DFT results

| Formula | Space group | Case | Functional | Remark | Result | lab value |
|---|---|---|---|---|---|---|
| GeBi<sub>2</sub>Te<sub>4</sub> | - | 2D form, -1.6% in-plane uniaxial strain perpendicular to the shortest lattice vector | PW91 | - | hole effective mass (harmonic mean over directions) 0.721 mₑ | - |
| 8H-SiC | P63mc | -1.5% biaxial strain in the (10-10) plane | GFN1-xTB (tight binding) | - | hole effective mass (harmonic mean over directions) 0.837 mₑ; elastic strain energy 7.328 meV atom⁻¹; average in-plane stress (σ<sub>xx</sub> + σ<sub>yy</sub>)/2 (tensile > 0) -7.056 GPa | unstrained SiC (phase not stated): hole mass 1 m_e (mean value) |
| tetragonal Pb<sub>3</sub>ZrTi<sub>2</sub>O<sub>9</sub> | P4mm, tetragonal | [001] axis strained by +1%, remaining dimensions unchanged | PW91 | - | hole effective mass (harmonic mean over directions) 0.498 mₑ | - |
| monoclinic ordered Sn<sub>0.5</sub>Ge<sub>2.5</sub>N<sub>4</sub> | Pm, monoclinic | biaxially strained by +2.4% in the (001) plane, cell otherwise fixed | PBEsol | doubtful | hole effective mass (harmonic mean over directions) 1.886 mₑ | - |
| berlinite AlPO<sub>4</sub> | - | [1-100], [11-20] shear strain component = +2.4% | optB88-vdW | doubtful | hole effective mass (harmonic mean over directions) 3.894 mₑ | - |
| monoclinic SnSi<sub>5</sub> | C2/m, monoclinic | - | PBEsol | doubtful: the gap is so narrow that the bands may be inverted | hole effective mass (harmonic mean over directions) 0.182 mₑ | - |
| tetragonal Li<sub>2</sub>BaTa<sub>2</sub>O<sub>7</sub> | I4/mmm, tetragonal | - | SCAN | - | hole effective mass (harmonic mean over directions) 1.471 mₑ | - |
| LiScAlNbO6 | Pm | - | PBEsol | doubtful | hole effective mass (harmonic mean over directions) 4.891 mₑ | - |